Simulation summary

Task: estimate the MS0 result for a Zn(Al) center (site 4 of 4) in trigonal InGa3Al4N8 (indium gallium aluminum nitride) (P3m1, trigonal) (1 in 12) (remark: doubtful).
Answer: total magnetization of the cell 0.280 μB and largest local magnetic moment (spin contribution) 0.041 μB

Task: estimate the r2SCAN result for tetragonal KRb3Cl8F4 (I4/mmm, tetragonal).
Answer: V/N 26.2 Å³ per atom